Calculations on the reaction Ru(EtCp)2 → C14H17Ru* + H* (by C-H scission; Ru(EtCp)2 = bis(ethylcyclopentadienyl)ruthenium) at a full inhibitor layer of 2,2,6,6-tetramethyl-3,5-heptanedione (enol) (bound by Hthd → C11H19O2* + ½ H2; 1.3 per nm²), less one molecule per cell, on clean (111) facet of Cu (simulation cell cross-section 1.48 nm²) with optB88-vdW//r2SCAN+rVV10 (remark: not checked against measurements; an unconfirmed saddle; the inhibitors move aside, over an unknown barrier) yield a transition-state energy relative to the separated reactants of 0.40 eV, a surface reaction barrier starting from the adsorbed state of 1.72 eV and a transition-state energy difference between the inhibited and uninhibited surfaces (inhibited − uninhibited, each at its best site) of 0.23 eV.
With r2SCAN+rVV10, we obtain for the reaction Hf(MeCp)2Me(OMe) → C14H19HfO* + H* (by C-H scission; Hf(MeCp)2Me(OMe) = methoxo(methyl)bis(methylcyclopentadienyl)hafnium) at a full inhibitor layer of ethanol (bound by EtOH → C2H5O* + ½ H2; 6.7 per nm²) on clean (110) facet of W (simulation cell cross-section 1.48 nm²) (remark: not checked against measurements; an unconfirmed saddle; its electronic state is in doubt; the inhibitors move aside, over an unknown barrier) a transition-state energy relative to the separated reactants of 2.05 eV, a surface reaction barrier starting from the adsorbed state of 2.76 eV and a transition-state energy difference between the inhibited and uninhibited surfaces (inhibited − uninhibited, each at its best site) of 4.99 eV.
With optB88-vdW//r2SCAN+rVV10, we obtain for the reaction MoO2(acac)2 → MoO(acac)2* + O* (MoO2(acac)2 = bis(acetylacetonato)dioxomolybdenum) at a full inhibitor layer of acetylacetone (enol) (bound by Hacac → C5H7O2* + ½ H2; 3.3 per nm²) on bare Mo(110) (1.54 nm² cell) (remark: not checked against measurements; from a constrained structure, not a true saddle; the inhibitors move aside, over an unknown barrier; the top may be a constrained point on the way into the layer) a transition-state energy relative to the separated reactants of 0.15 eV and a transition-state energy difference between the inhibited and uninhibited surfaces (inhibited − uninhibited, each at its best site) of 5.82 eV.
With ωB97M-V//r2SCAN+rVV10, we obtain for the reaction O-H* + HfCp2Cl2 → O-Hf(C5H5)2Cl* + HCl (HfCp2Cl2 = dichlorobis(cyclopentadienyl)hafnium) at a full inhibitor layer of bis(dimethylamino)dimethylsilane (bound by SiMe2(NMe2)2 + H* → SiC4H12N* + C2H7N; 2.1 per nm²) on amorphous SiO2 with 4.1 OH per 100 Å² of surface (simulation cell cross-section 1.45 nm²) (remark: not checked against measurements; an unconfirmed saddle; one patch of a glass that a learned potential made; the slab has a lower form) a transition-state energy relative to the separated reactants of 0.58 eV, a surface reaction barrier starting from the adsorbed state of 1.57 eV and a transition-state energy difference between the inhibited and uninhibited surfaces (inhibited − uninhibited, each at its best site) of 1.01 eV.
Calculations on the reaction [C4H7O2]* + HfCl4 → Cl* + [C4H7O2]HfCl3* at a full inhibitor layer of butanoic acid (bound by nPrCOOH → C4H7O2* + ½ H2; 6.3 per nm²) on bare Ru(0001) (1.57 nm² cell) with rev-vdW-DF2//r2SCAN+rVV10 (remark: not checked against measurements; from a constrained structure, not a true saddle) yield a transition-state energy relative to the separated reactants of 3.92 eV and a surface reaction barrier starting from the adsorbed state of 4.22 eV.
Calculations on the reaction O-H* + MoCl5 → O-MoCl4* + HCl at a full inhibitor layer of 1,3-diisopropylimidazol-2-ylidene (bound by IiPr → IiPr*; 0.9 per nm²) on amorphous Al2O3 with 7.2 OH per 100 Å² of surface (simulation cell cross-section 1.11 nm²) with r2SCAN+rVV10 (remark: not checked against measurements; one patch of a glass that a learned potential made; the slab has a lower form) yield a transition-state energy relative to the separated reactants of -1.48 eV, a surface reaction barrier starting from the adsorbed state of 0.59 eV, a transition-state energy difference between the inhibited and uninhibited surfaces (inhibited − uninhibited, each at its best site) of -0.17 eV, an energy of the adsorbed products relative to the separated reactants of -2.39 eV and an E(separated products) − E(separated reactants) of -1.98 eV.
With optB88-vdW//r2SCAN+rVV10, we obtain for the reaction [C6H5N]H* + HfCp(NMe2)3 → [C6H5N]Hf(C5H5)(NMe2)2* + HNMe2 (HfCp(NMe2)3 = (cyclopentadienyl)tris(dimethylamido)hafnium) at a full inhibitor layer of aniline (bound by aniline + OH* → C6H6N* + H2O; 4.2 per nm²), less one molecule per cell, on amorphous HfO2 with 6.7 OH per 100 Å² of surface (simulation cell cross-section 1.19 nm²) (remark: not checked against measurements; an unconfirmed saddle; one patch of a glass that a learned potential made) a transition-state energy relative to the separated reactants of 0.63 eV and a surface reaction barrier starting from the adsorbed state of 1.70 eV.
With rev-vdW-DF2//r2SCAN+rVV10, we obtain for the reaction N-[C2H6ClSi]* + Ru(EtCp)2 → N-Ru(EtCp)* + [C2H6ClSi]EtCp (Ru(EtCp)2 = bis(ethylcyclopentadienyl)ruthenium) at a full inhibitor layer of dichlorodimethylsilane (bound by SiMe2Cl2 + H* → SiC2H6Cl* + HCl; 2.6 per nm²) on a-Si3N4 surface bearing 4.3 NH2 groups and 4.3 NH groups per nm² (simulation cell cross-section 1.16 nm²) (remark: not checked against measurements; from a constrained structure, not a true saddle; its edge-sharing tetrahedra may be unusually reactive; one patch of a glass that a learned potential made; the slab has a lower form) a transition-state energy relative to the separated reactants of 5.44 eV and a surface reaction barrier starting from the adsorbed state of 6.20 eV.
Calculations on the reaction Ge-O + HF → Ge-F + H-O of one molecule with one Ge-O bond in GeO2 in non-crystalline form (for one representative 1.75 Å Ge–O bond, attacked Ge coordinated by 4 O, leaving O by 2 Ge, Ge–O–Ge angle 132°) with rev-vdW-DF2 on r2SCAN+rVV10 geometries (remark: barely checked against measurements; a learned potential made the glass; other bonds change too; probably about 0.2 eV too low, to judge by coupled cluster on molecules; the attacked bond doesn't fully break) yield an energy of the transition state with respect to the separated reactants (free molecule and glass) of 0.46 eV and an activation energy Ea from the lowest-energy pre-reaction state at the bond of 0.78 eV.
Calculations on the etch step (*Si)2(*SiH)SiH + I(g) → (*Si)2(*SiH)Si• + HI(g) (I• taking H) on (100) silicon with a 2×1 dimer reconstruction and every dimer atom singly H-terminated (supercell cross-section 1.18 nm²) with rev-vdW-DF2//r2SCAN+rVV10 (remark: r2SCAN+rVV10 missed its lab check on barriers; a lower path may exist; semilocal DFT tends to lower or remove radicals' barriers; the products lie above the transition state; the saddle covers only part of the step; without the halogen atom's spin-orbit coupling) yield a transition-state energy relative to the separated reactants of -0.62 eV.
Calculations on the reaction Ru(tmm)(CO)3 → Ru(tmm)(CO)2* + CO* (Ru(tmm)(CO)3 = tricarbonyl(trimethylenemethane)ruthenium) at a full inhibitor layer of ethanethiol (bound by EtSH → C2H5S* + ½ H2; 5.0 per nm²) on clean TiN(100) surface (simulation cell cross-section 1.78 nm²) with optB88-vdW//r2SCAN+rVV10 (remark: not checked against measurements; a higher saddle may lie on the way; from a constrained structure, not a true saddle) yield a transition-state energy relative to the separated reactants of 1.32 eV and a transition-state energy difference between the inhibited and uninhibited surfaces (inhibited − uninhibited, each at its best site) of 1.89 eV.
With r2SCAN+rVV10, we obtain for the reaction Si-O + H2 → Si-H + H-O of one molecule with one Si-O bond in organosilica glass (SiCOH) with Si:CH3 = 3:2 (model composition Si27C18O45H54) (for one 1.64 Å Si–O bond selected for low transition-state energy, attacked Si coordinated by 3 O and 1 C, leaving O by 2 Si, Si–O–Si angle 127°) (remark: barely checked against measurements; the glass is a bond-switching model; probably about 0.2 eV too low, to judge by coupled cluster on molecules) an energy of the transition state with respect to the separated reactants (free molecule and glass) of 2.43 eV and an activation energy Ea from the lowest-energy pre-reaction state at the bond of 2.37 eV.